First-principles data

We ran B2GP-PLYP-D3(BJ)//ωB97X-D3(BJ) on the gas-phase reaction e + IrBr → Br⁺ + Ir + 2e (remark: not checked against measurements; includes a large, rough spin-orbit shift) and found that its thermochemical threshold energy at 0 K is 14.69 eV. When the gas-phase dissociative ionization e⁻ + WO3 → WO2⁺ + O + 2 e⁻ is calculated with B2GP-PLYP-D3(BJ)//ωB97X-D3(BJ) (remark: not checked against measurements), the thermochemical threshold energy at 0 K is 14.93 eV. We ran r2SCAN-D4//ωB97X-D3(BJ) on electron-impact ion-pair formation from gas-phase RhO(OH)$_2$ giving Rh(OH)$_2$⁺ and O⁻ (remark: not checked against measurements; a ground state's spin is unsure) and found that its thermochemical threshold energy at 0 K is 11.98 eV. We ran B2GP-PLYP-D3(BJ)//ωB97X-D3(BJ) on the gas-phase dissociative electron attachment e⁻ + GaH2Et → GaHEt⁻ + H (remark: not checked against measurements) and found that its thermochemical threshold energy at 0 K is 2.34 eV.